*CH3NC(CH)O + *O → *CH3NC(C)O + *OH on Ru(10-11) by optB88-vdW//rev-vdW-DF2 (remark: the same calculation in rev-vdW-DF2 missed its lab check) => ETS − EIS, with the reactants adsorbed separately as the initial state 1.29 eV
the reaction MoO2I2* + Al* → MoO2I* + AlI* on Mo(110) by optB88-vdW//rev-vdW-DF2 (remark: the same calculation in rev-vdW-DF2 missed its lab check) => ETS − EIS, with the reactants adsorbed separately as the initial state 0.71 eV
conversion of N₂H₄* + Br* to NH₂NH* + HBr* on the N termination of ε-TaN(101̄1) by optB88-vdW//rev-vdW-DF2 (remark: the same calculation in rev-vdW-DF2 missed its lab check) => ETS − EIS, with the reactants adsorbed separately as the initial state 1.89 eV
*NH3 + *F → *NH2 + *HF on Rh(211) by r²SCAN+rVV10//rev-vdW-DF2 (remark: the same calculation in rev-vdW-DF2 missed its lab check; a lower minimum lies just before the saddle; the slab's lower magnetic state isn't used) => ETS − EIS, with the reactants adsorbed separately as the initial state 0.78 eV
*H2O + *F → *HF + *OH on Ir(111) by r²SCAN+rVV10//rev-vdW-DF2 (remark: the same calculation in rev-vdW-DF2 missed its lab check; the saddle is only one stage's, and another may be higher; DFT didn't follow the whole path; the top lies below the separated reactants or products) => ETS − EIS, with the reactants adsorbed separately as the initial state 0.39 eV
the reaction MoOCl4* + Si* → MoOCl3* + SiCl* on Mo/Si-terminated tetragonal MoSi2(110) by RPBE//rev-vdW-DF2 (remark: the barrier may be too low, as DFT didn't follow the whole path) => ETS − EIS, with the reactants adsorbed separately as the initial state 1.03 eV
surface step Al(CH3)3* + TiBr4* → Al(CH3)3Br* + TiBr3* on the aluminum-terminated (110) face of Al3Ti by RPBE//rev-vdW-DF2 (remark: the program warned about an electronic state) => ETS − EIS, with the reactants adsorbed separately as the initial state 1.11 eV
reaction Cu(Cp)* + H* → Cu* + CpH* on Cu(111) by optB88-vdW//rev-vdW-DF2 (remark: the same calculation in rev-vdW-DF2 missed its lab check; only an estimate, as no saddle converged) => ETS − EIS, with the reactants adsorbed separately as the initial state 1.29 eV
conversion of MoO(NH2)Cl3* and H* to MoO(NH2)Cl2* and HCl* on the mixed Mo–N termination of β-Mo2N(001) by rev-vdW-DF2 (remark: this method missed its lab check; close to its periodic image, so may depend on the cell's size; probably too high; only an estimate, as no saddle converged) => ETS − EIS, with the reactants adsorbed separately as the initial state 1.35 eV
surface reaction Al(CH3CH(CH2)CH3)3(ads) + Ti(CH3)Cl3(ads) → Al(CH3CH(CH2)CH3)3Cl(ads) + Ti(CH3)Cl2(ads) on Al-terminated γ-TiAl(110) by r²SCAN+rVV10//rev-vdW-DF2 (remark: the same calculation in rev-vdW-DF2 missed its lab check; the saddle is only one stage's, and another may be higher; DFT didn't follow the whole path; the slab's lower magnetic state isn't used) => ETS − EIS, with the reactants adsorbed separately as the initial state 0.75 eV
Al(N(CH3)2)2(ad) + ScBr3(ad) → Al(N(CH3)2)2Br(ad) + ScBr2(ad) on Al3Sc(111) (Al/Sc-terminated) by rev-vdW-DF2 (remark: this method missed its lab check; the top lies below the separated reactants or products) => ETS − EIS, with the reactants adsorbed separately as the initial state 0.45 eV
conversion of Ta(CH3CH(CH2)CH3)Cl4* + H* to TaCl4* + CH3CH(CH3)CH3* over the Al-terminated (110) surface of Al3Ta by RPBE//rev-vdW-DF2 (remark: a lower minimum lies just before the saddle) => ETS − EIS, with the reactants adsorbed separately as the initial state 0.35 eV
surface step CoCl2* + SiI3* → CoCl* + SiClI3* on the silicon-terminated (111) face of CoSi2 by RPBE//rev-vdW-DF2 (remark: further bonds break past the saddle) => ETS − EIS, with the reactants adsorbed separately as the initial state 1.06 eV
reaction TiCl4* + Si* → TiCl3* + SiCl* on Si-terminated C54-TiSi2(111) precovered with 8.8 Si per nm², simulation cell of 1.36 nm² in the surface plane by RPBE//rev-vdW-DF2 (remark: the barrier may be too low, as DFT didn't follow the whole path; DFT didn't follow the whole path) => ETS − EIS, with the reactants adsorbed separately as the initial state 0.43 eV
the reaction WCl5* + SiH3* → WCl4* + SiH3Cl* on Si-terminated tetragonal WSi2(112) by r²SCAN+rVV10//rev-vdW-DF2 (remark: the same calculation in rev-vdW-DF2 missed its lab check; the saddle is mainly another motion than the bond's breaking; a reactant or product has no intact minimum; further bonds break past the saddle) => ETS − EIS, with the reactants adsorbed separately as the initial state 0.28 eV
elementary step Ir(CH2CHCH2)(CO)3* + H* → Ir(CO)3* + CH3CHCH2* on Al/Ir-terminated IrAl(110) by optB88-vdW//rev-vdW-DF2 (remark: the same calculation in rev-vdW-DF2 missed its lab check; only an estimate, as no saddle converged) => ETS − EIS, with the reactants adsorbed separately as the initial state 0.71 eV